Calculations on TaRu3In2 (#123) with HISS yield a wavenumber of the lowest-lying optical phonon at the Brillouin zone centre (negative if imaginary) of 89.84 cm⁻¹.